DFT results

gas-phase reaction Al(OiPr)3 + H2S → Al(OiPr)2(SH) + iPrOH | ωB97M-V//PBE0-D3(BJ) (remark: not checked against measurements; the saddle lies below the separated products; the reactants first form a complex; the barrier from the reactants' complex may be much higher) | enthalpy of activation, ΔH‡, at T = 298 K for a single step, with separated reactants as the zero of enthalpy -21.3 kJ mol⁻¹ | single-step Gibbs energy of the transition state relative to separated reactants at 298 K and 1 bar 25 kJ mol⁻¹ | single-step Gibbs energy of the transition state relative to separated reactants at 500 K and 1 bar 56 kJ mol⁻¹ | single-step Gibbs energy of the transition state relative to separated reactants at 700 K and 1 bar 87 kJ mol⁻¹
gas-phase reaction SiH3OC(CF3)(CHC(CF3)(O)) → SiHOC(CF3)(CHC(CF3)(O)) + H2 | RPBE//ωB97M-V (remark: the same calculation in ωB97M-V missed its lab check on main-group barriers) | single-step activation enthalpy at 298 K 223.3 kJ mol⁻¹
gas-phase reaction TeH(vinyl) → Te + C2H4 | ωB97M-V//PBE0-D3(BJ) (remark: not checked against measurements; the products need a change of spin) | single-step enthalpy barrier at 298 K 134.5 kJ mol⁻¹ | single-step Gibbs free energy barrier at 298 K and 1 bar 138 kJ mol⁻¹ | single-step Gibbs free energy barrier at 500 K and 1 bar 140 kJ mol⁻¹ | single-step Gibbs free energy barrier at 700 K and 1 bar 143 kJ mol⁻¹
gas-phase reaction Hf(OMe)3(OiPr) → Hf(OH)(OMe)3 + propene | PBE0-D3(BJ) (remark: not checked against measurements) | single-step enthalpy barrier at 298 K 260.7 kJ mol⁻¹ | ΔS‡ (298 K, 1 bar), one step 3 J/(mol K)
gas-phase reaction AlH2(NiPr2) → AlH3 + iPrN=CMe2 | PBE0-D3(BJ) (remark: not checked against measurements; the saddle lies below the separated products) | single-step enthalpy barrier at 298 K 116.4 kJ mol⁻¹ | ΔS‡ (298 K, 1 bar), one step -7 J/(mol K)
the gas-phase reaction Sn(iPr)(NMe2)3 + H2O → Sn(NMe2)3(OH) + C3H8 | ωB97M-V//PBE0-D3(BJ) (remark: not checked against measurements; the barrier from the reactants' complex may be much higher) | enthalpy of activation, ΔH‡, at T = 298 K for a single step, with separated reactants as the zero of enthalpy 140.8 kJ mol⁻¹ | single-step Gibbs energy of the transition state relative to separated reactants at 298 K and 1 bar 186 kJ mol⁻¹ | single-step Gibbs energy of the transition state relative to separated reactants at 500 K and 1 bar 216 kJ mol⁻¹ | single-step Gibbs energy of the transition state relative to separated reactants at 700 K and 1 bar 246 kJ mol⁻¹
gas-phase ligand-exchange reaction PtCl₂(CO)₂ + SiH₂I₂ → PtClI(CO)₂ + SiH₂ClI | ωB97M-V//ωB97X-D3(BJ) (remark: not checked against measurements) | activation enthalpy at 298 K relative to the separated reactants on the singlet surface 71.6 kJ mol⁻¹
gas-phase reaction Hf(NMe2)(OMe)3 → HfH(OMe)3 + MeN=CH2 | r2SCAN-D4//PBE0-D3(BJ) (remark: not checked against measurements; the saddle lies below the separated products) | single-step enthalpy barrier at 298 K 168.1 kJ mol⁻¹
gas-phase reaction SnH3(OtBu) → SnH2 + tBuOH | ωB97M-V//PBE0-D3(BJ) (remark: not checked against measurements) | single-step enthalpy barrier at 298 K 198.5 kJ mol⁻¹ | single-step Gibbs free energy barrier at 298 K and 1 bar 199 kJ mol⁻¹ | single-step Gibbs free energy barrier at 500 K and 1 bar 199 kJ mol⁻¹ | single-step Gibbs free energy barrier at 700 K and 1 bar 199 kJ mol⁻¹
the gas-phase reaction Ru(dmpd)2 + Si(NH2)4 → Ru(NHSi(NH2)3)(dmpd) + Hdmpd, second reactant: a molecular model of an amino group; surface modeled: silicon nitride; Hdmpd: 2,4-dimethyl-1,3-pentadiene, dmpd: 2,4-dimethylpentadienyl | ωB97M-V//ωB97X-D3(BJ) (remark: not checked against measurements; the saddle lies below the separated products) | activation enthalpy at 298 K relative to the separated reactants on the singlet surface 89.1 kJ mol⁻¹
the gas-phase insertion BCl3 + SiCl2 → BCl2SiCl3 | r2SCAN-D4//ωB97X-D3(BJ) (remark: the same calculation in ωB97M-V missed its lab check on activation energies) | activation enthalpy at 298 K relative to the separated reactants on the singlet surface -6.9 kJ mol⁻¹
gas-phase reaction P(NHtBu)3 → P(NH2)(NHtBu)2 + Me2C=CH2 | PBE0-D3(BJ) (remark: not checked against measurements) | single-step enthalpy barrier at 298 K 275.6 kJ mol⁻¹ | ΔS‡ (298 K, 1 bar), one step 6 J/(mol K)
gas-phase reaction SiH3Me + NH3 → SiH2Me(NH2) + H2 | r2SCAN-D4//PBE0-D3(BJ) (remark: not checked against measurements; the barrier from the reactants' complex may be much higher) | enthalpy of activation, ΔH‡, at T = 298 K for a single step, with separated reactants as the zero of enthalpy 153.1 kJ mol⁻¹
the gas-phase ligand exchange Ir(CH2CHCH2)(CO)3 + Al(CH3)3 → Ir(CH3)(CO)3 + Al(CH2CHCH2)(CH3)2 | PW6B95-D3(BJ)//ωB97X-D3(BJ) (remark: not checked against measurements; part of the path wasn't followed, so the barrier may be higher; a lower saddle may exist) | activation enthalpy at 298 K relative to the separated reactants on the singlet surface 58.2 kJ mol⁻¹
gas-phase ligand-exchange reaction GeH₄ + Al(CH₃)₃ → GeH₃CH₃ + AlH(CH₃)₂ | PW6B95-D3(BJ)//ωB97X-D3(BJ) (remark: not checked against measurements) | activation enthalpy at 298 K relative to the separated reactants on the singlet surface 103.2 kJ mol⁻¹
the gas-phase reaction SiI(CH3)3 → Si(CH2)(CH3)2 + HI | r2SCAN+rVV10//ωB97M-V (remark: the same calculation in ωB97M-V missed its lab check on main-group barriers; the saddle lies below the separated products) | single-step activation enthalpy at 298 K 272.9 kJ mol⁻¹